- gaseous Mn(CO)⁺, septet, cation of: carbonylmanganese: ωB97X-D3(BJ) Mn–C distance 2.540 Å